Computed values

When an isolated slab with 6 metal-atom layers built from bulk ferroelectric Pca21 ZrO2 in the (011) orientation (polar axis c, with 3 H2O taken up on each face and 1 × (H⁺ taken off on the positive face and H⁺ added on the negative face) per 38 Å² cell) is calculated with r2SCAN+rVV10 (remark: not checked against measurements), the surface energy (mean of both faces, relative to the crystal and free H2O at 0 K) is -0.11 J/m2 and the energy relative to the bulk monoclinic (P21/c) phase and free H2O at 0 K is -9.9 meV per cation. When TiI4* + H* → TiI3* + HI* on Al-terminated Al3Ti(110) with a H precoverage of 17.1 per nm² (1.4 nm² cell) is calculated with harmonic transition-state theory on rev-vdW-DF2 (remark: this method missed its lab check on clean surfaces' barriers; the surface itself rearranges; the layer rearranges into a higher form than its reference, and a lower one may exist; an adsorbed state may be short-lived; it may split as it lands; close to its periodic image, so may depend on the cell's size; the search may have missed a lower arrangement of the layer; may be too fast, as any rise to the separated fragments isn't counted), the log10 of the forward rate constant in s⁻¹ (200 °C, per site at unit coverages) is -1.3, the log10 of the forward rate constant in s⁻¹ (300 °C, per site at unit coverages) is 1.2 and the log10 of the forward rate constant in s⁻¹ (400 °C, per site at unit coverages) is 3.0. When the reaction F* + SiF3* → SiF4 (ligand's removal by a reducing agent's fragment; following SiF4 → SiF3* + F*; the grafted Si is bonded to three W of the surface) on bare W(110) (1.13 nm² cell) is calculated with r2SCAN+rVV10 (remark: the saddle covers only part of the step), the Bader charge of the reacting Si atom at the transition state is 2.17 e. We ran PBEsol ΔSCF on r2SCAN+rVV10 geometries on a Si atom (in a molecule with no bond to the surface; bonded to H and 3 N) of intact adsorbed SiH(NMe2)3 on (0001) surface of β-Si3N4 with NH2 and NH coverages of 6.0 and 6.0 nm⁻² (coverage 0.67 per nm²) (remark: not checked against measurements) and found that its core-level Si 2p3/2 binding-energy shift (relative to Si bonded to H and 3 N in gaseous SiH(NMe2)3) is -0.46 eV. When W on Si's site in 3C-SiC in F-43m (3C polytype, charge +1, spin 1/2, about D2d symmetry) is calculated with PBEsol on HSE06 geometries (remark: not a gapped ground state in this method), the net spin on all the C atoms is 0.19 electrons, the net spin on all the Si atoms is 0.29 electrons and the net spin on all the W atoms is 0.52 electrons. We ran harmonic transition-state theory on r2SCAN+rVV10//rev-vdW-DF2 on COH* → CO* + H* on Al/Ru-terminated RuAl(110) (remark: the same calculation in rev-vdW-DF2 missed its lab check on barriers; the slab's lower magnetic state isn't used) and found that its log10 of the forward rate constant in s⁻¹ (200 °C) is 4.7, its log10 of the forward rate constant in s⁻¹ (300 °C) is 6.2, its log10 of the forward rate constant in s⁻¹ (400 °C) is 7.3 and its log10 of the backward rate constant in s⁻¹ (300 °C, per site at unit coverages) is -5.0. When the reaction ScCp2Cl* → ScCp2* + Cl* on Al/Sc-terminated Al3Sc(111) precovered with 6.9 Cl per nm² (2.03 nm² cell) is calculated with optB88-vdW//rev-vdW-DF2 (remark: the same calculation in rev-vdW-DF2 missed its lab check on clean surfaces' barriers; the barrier may be too high, as the path starts above the reactants' lowest state), the energy of the transition state less that on the clean surface, both relative to the gas is 0.80 eV. We ran GGA-PBEsol on decohesion at a (100) layer of aluminum atoms substituting for iron in Fe in Im-3m (3.22 Al per nm² or 1 per 4 primitive cells of the plane, neutral cell, cut between atomic planes 1.39 Å apart) and found that its largest atomic magnetic moment (rigidly separated, far apart) is 2.90 μB.